Simulation summary

Calculations on Ge impurity in RuTi (Pm-3m) (chemical potentials bounded by the elemental phases or spontaneous vacancy formation, competing compounds not considered) with optB86b-vdW on r²SCAN geometries (remark: the same calculation in r2SCAN missed its lab check; this route is in doubt) yield an equilibrium activation energy of diffusion by Ru vacancies, from its most stable site (Ru-rich) of 8.76 eV, an equilibrium activation energy of diffusion by Ti vacancies, from its most stable site (Ru-rich) of 4.57 eV, an equilibrium activation energy of diffusion by Ru vacancies, from its most stable site (Ti-rich) of 5.01 eV and an equilibrium activation energy of diffusion by Ti vacancies, from its most stable site (Ti-rich) of 6.94 eV.

With RPBE on r²SCAN geometries, we obtain for Mn impurity in Ru2Al3 (I4/mmm) (chemical potentials bounded by the elemental phases or spontaneous vacancy formation, competing compounds not considered) (remark: the same calculation in r2SCAN missed its lab check; this route is in doubt) an equilibrium activation energy of diffusion by Ru vacancies, from its most stable site (Ru-rich) of 6.31 eV, an equilibrium activation energy of diffusion by Al vacancies, from its most stable site (Ru-rich) of 2.55 eV, an equilibrium activation energy of diffusion by Ru vacancies, from its most stable site (Al-rich) of 3.61 eV and an equilibrium activation energy of diffusion by Al vacancies, from its most stable site (Al-rich) of 5.47 eV.

Calculations on Ga impurity in ruthenium monosilicide (Pm-3m) (chemical potentials bounded by the elemental phases or spontaneous vacancy formation, competing compounds not considered) with optB86b-vdW on r²SCAN geometries (remark: the same calculation in r2SCAN missed its lab check; may not be converged with the cell's size; this route is in doubt) yield an equilibrium activation energy of diffusion by Ru vacancies, from its most stable site (Ru-rich) of 8.08 eV, an equilibrium activation energy of diffusion by Si vacancies, from its most stable site (Ru-rich) of 1.78 eV, an equilibrium activation energy of diffusion by Ru vacancies, from its most stable site (Si-rich) of 6.28 eV and an equilibrium activation energy of diffusion by Si vacancies, from its most stable site (Si-rich) of 2.38 eV.